Computed values

| crystal | system | functional | remark | H–Hf bond-stretching force constant (closest Hf atom among the neighbours of H and of its original site) [eV/Å²] | H–Hf stretching force constant for the 2nd nearest Hf atom among the neighbors of H and of its initial site [eV/Å²] | H–Hf stretching force constant for the 3rd nearest Hf among the neighbors of H and of its initial site [eV/Å²] | H–O bond-stretching force constant (closest O atom among the neighbours of H and of its original site) [eV/Å²] | H–O stretching force constant for the 2nd nearest O atom among the neighbors of H and of its initial site [eV/Å²] | H–O stretching force constant for the 3rd nearest O among the neighbors of H and of its initial site [eV/Å²] |
|---|---|---|---|---|---|---|---|---|---|
| monoclinic hafnium oxide | H_O, 3-fold O site, q = -1, relaxed with H off-center | HSE06 hybrid DFT | rough, as an atom is too loosely held to be harmonic | 3.1 | 0.7 | 0.5 | 1.7 | 1.2 | 1.4 |